Simulation summary

compound	functional	remark	H(products) − H(reactants) at 298 K [kJ mol⁻¹]	ΔG_rxn (100 °C, 1 bar) [kJ mol⁻¹]	ΔG_rxn (200 °C, 1 bar) [kJ mol⁻¹]	ΔG_rxn (300 °C, 1 bar) [kJ mol⁻¹]	ΔG_rxn (400 °C, 1 bar) [kJ mol⁻¹]
gas-phase silylation Ta((CH3)3CN)(N(CH3)2)3 + Si2H6 → Ta((CH3)3CN)(N(CH3)2)2(SiH3) + SiH3N(CH3)2	ωB97M-V//ωB97X-D3(BJ)	not checked against measurements	27.4	11.7	7.8	4.1	0.4